With harmonic transition-state theory on rev-vdW-DF2, we obtain for the elementary step SiIOC(CH3)(CHC(CH3)(O))* → SiOC(CH3)(CHC(CH3)(O))* + I* over the Si-terminated CoSi2(111) slab (remark: this method missed its lab check on barriers) a log10 of the rate constant of the forward reaction in s⁻¹ at 200 °C of 6.1, a log10 of the rate constant of the forward reaction in s⁻¹ at 300 °C of 7.2, a log10 of the rate constant of the forward reaction in s⁻¹ at 400 °C of 8.0 and a 300 °C reverse rate constant per site at unit coverages, log10(k/s⁻¹) of 6.2.
Calculations on gaseous SiMe3(nPr) (name: trimethyl(propyl)silane) with ωB97M-V//ωB97X-D3(BJ) (remark: not checked against measurements) yield an IE_v of 9.84 eV and a first adiabatic ionization energy of 8.78 eV.
With r²SCAN on r²SCAN+rVV10 geometries, we obtain for a C atom (in CH3; bonded to 3 H, and to Ru of the surface) of reacted HfCp2Me2 (split into C11H13Hf (on O) and CH3 (on Ru)) on Ru(0001), with a quarter layer of O in hcp hollows (2×2) (coverage 0.99 per nm²) (remark: other products may be lower) a C Bader charge (ground state) of -0.21 e, a net Bader charge of the core-ionized carbon atom, core-hole charge included of -1.14 e and a change in adsorbate Bader electron population from the ground state to the core-hole state (overestimates electron transfer) of 0.66.
With r²SCAN+rVV10, we obtain for the reaction Si-O + NH3 → Si-NH2 + H-O of one molecule with one Si-O bond in standard-density a-SiO2 network prepared by the bond-switch technique (one typical bond, r = 1.62 Å, θ(Si–O–Si) = 157°, nearest neighbors of attacked Si: 4 O, of leaving O: 2 Si) (remark: barely checked against measurements; the glass is a bond-switching model; probably about 0.2 eV too low, to judge by coupled cluster on molecules) a reaction barrier measured from the free molecule and the empty glass of 1.96 eV and a barrier to reaction from the molecule's energetically most favourable state beside the bond of 2.24 eV.